crystal  case  theory  remark  quadrupole coupling C_Q of ¹⁷O [MHz]
a-GaZnO (Ga:Zn = 1:1)  O atom (bonded to 2 Ga and 1 Zn at 1.84 to 2.01 Å) (the higher in coupling of 2 such), undefected host, quenched structure no. 8  r2SCAN with semicore states  such values missed their lab check; a learned potential made the glass  4.77
amorphous In-Zn oxide (In:Zn = 2:1)  O atom (bonded to 3 In and 1 Zn at 2.02 to 2.43 Å), defect-free, quenched sample 4  r2SCAN with semicore states  such values missed their lab check; a learned potential made the glass  1.87